Si(111)–CH3, one impact of a neutral 25 eV Ar atom, θ = 0°, aim point 0.1 Å from the topmost Si atom, impact parameters 0.96 Å to H at 2.3 Å above the top and 0.99 Å to H at 2.3 Å above the top, T = 0 K, depth positive below the host's topmost atom and negative above by r2SCAN molecular dynamics (remark: one trajectory, not a mean) -> kinetic energy of the projectile (at 112.8 fs) 0.32 eV, kinetic energy of the projectile (at 153.6 fs) 0.31 eV, kinetic energy of the projectile (at 194.1 fs) 0.32 eV, kinetic energy of the projectile (at 234.5 fs) 0.33 eV, kinetic energy of the projectile (at 275.1 fs) 0.32 eV
α-quartz SiO2(0001) slab carrying 9.7 geminal silanols per nm², onto which 5.6 HCl per nm² were placed, one impact of a neutral 25 eV Ar atom, polar angle 0°, aim 0.1 Å from highest Si, trajectory clearing Cl at 0.6 Å above the top by 1.22 Å and Si at 1.1 Å below the top by 0.10 Å, T_slab = 0 K, depth origin at the host's highest atom, positive downward by r2SCAN molecular dynamics (remark: the total energy wasn't well conserved; one trajectory, not a mean) -> kinetic energy of the projectile (at 35.9 fs) 9.41 eV, kinetic energy of the projectile (at 47.9 fs) 4.48 eV, kinetic energy of the projectile (at 94.4 fs) 0.67 eV, kinetic energy of the projectile (at 170.9 fs) 0.28 eV, kinetic energy of the projectile (at 212 fs) 0.35 eV, kinetic energy of the projectile (at 289.3 fs) 0.62 eV